According to PET-MAD-S 1.6 (machine-learned potential), a neutral missing calcium atom in Pt3CaP in Pm (30-atom simulation cell, with respect to the elemental phases) has a formation energy of 4.1 eV.